formula, space group, system, functional, result
CuSnH2F8, P-1, -, r2SCAN+rVV10, electron band mass 18.00 m0
La2Pt4Sn3Sb, P-4m2, -, r2SCAN, average Bader volume per La atom 23.0 Å3; average Bader volume per Pt atom 25.3 Å3; average Bader volume per Sn atom 19.8 Å3; average Bader volume per Sb atom 22.0 Å3
Sc2SnC, P63/mmc, -, r2SCAN, interband imaginary permittivity ε″ at 3 eV 10; interband imaginary permittivity ε″ at 5 eV 7.1
MgMoRh2, P4/mmm, -, r2SCAN, unscreened Drude ħω_p 6.37 eV; minimum Drude plasma frequency over polarization directions 6.24 eV; lowest-energy plasmon 10.91 eV; −Re(ε)/Im(ε) at a wavelength of 633 nm 0.07; solar absorptance of an opaque sample 34 %; visible light transmission (VLT) through a 10 nm film 14 %
CaMnFeAs2, I-4m2, -, r2SCAN, electric field gradient Vzz at Ca 0.99 ×10²¹ V/m²; quadrupole asymmetry parameter for calcium 0.88; size of the Ca NMR quadrupolar coupling CQ 0.978 MHz; frequency of the uppermost Ca NQR line 0.192 MHz; electric field gradient Vzz at Mn 3.43 ×10²¹ V/m²; quadrupole asymmetry parameter for manganese 0.32
C4H14Cl2N2OV, C2/c, -, r2SCAN+rVV10, size of the V NMR quadrupolar coupling CQ 8.66 MHz; frequency of the uppermost V NQR line 1.81 MHz; electric field gradient Vzz at O -1.68 ×10²¹ V/m²; quadrupole asymmetry parameter for oxygen 0.92; size of the O NMR quadrupolar coupling CQ 1.04 MHz; frequency of the uppermost O NQR line 0.279 MHz
C10H15As5Cu2FeI2, P-1, 57Fe Mössbauer spectrum, r2SCAN+rVV10, Fe isomer shift δ (vs. α-Fe) 0.44 mm/s; quadrupole splitting (QS) at the Fe site 0.68 mm/s; electric field gradient Vzz at Fe 4.08 ×10²¹ V/m²; quadrupole asymmetry parameter for iron 0.04
CaMg6Ag4, P-6m2, -, r2SCAN, electric field gradient Vzz at Ca -0.57 ×10²¹ V/m²; quadrupole asymmetry parameter for calcium 0.00; size of the Ca NMR quadrupolar coupling CQ 0.566 MHz; frequency of the uppermost Ca NQR line 0.121 MHz
ZrCo2Ni4, I4/mmm, -, r2SCAN, reflectance at 450 nm 62 %; reflectance at 550 nm 62 %; reflectance at 633 nm 62 %; reflectance at 650 nm 62 %
Y2CoNiSn4, Pm, 119Sn Mössbauer effect, r2SCAN, ⟨δ⟩ relative to CaSnO3 or SnO2 1.79 mm/s
Ba2SrY2Cu2PtO10, C2/m, -, r2SCAN, bulk modulus K 115 GPa
Sr4InSnN2, Amm2, -, r2SCAN+rVV10, plasma frequency 2.86 eV; RMS Fermi velocity 5.61 ×10⁵ m/s; resistivity–mean free path product (ρλ) 38.6 ×10⁻¹⁶ Ω m²; smallest intraband plasma frequency 0.35 eV; largest principal plasma frequency 4.50 eV; figure of merit ρλ along the optimal transport axis 17.5 ×10⁻¹⁶ Ω m²
Cs2SrCaBi2, P-4m2, -, r2SCAN + spin-orbit coupling, spin splitting of the valence band 5 meV; valence-band linear Rashba/Dresselhaus spin-splitting coefficient 0.14 eV Å; conduction-band spin splitting 0.00 meV
C26H20Mn2N4O12P2, P-1, -, r2SCAN+rVV10, density of states effective mass for electrons 4.2 m0; 300 K effective density of conduction-band states NC 2.1e+20 cm^-3; ΔE to next CB (same spin) 0.29 eV; effective hole mass for density of states calculations 20 m0; effective density of states at the valence band edge at 300 K 2.3e+21 cm^-3; energy separation to the next valence band of the same spin 0.25 eV
Y11Ni4In9, Cmmm, -, r2SCAN, average Bader volume per Y atom 17.4 Å3; average Bader volume per Ni atom 22.2 Å3; average Bader volume per In atom 32.0 Å3
LaIrIn2Te, P4/mmm, -, r2SCAN+rVV10, real part of the dielectric function at 633 nm 15; imaginary part of the dielectric constant at a wavelength of 633 nm 9.6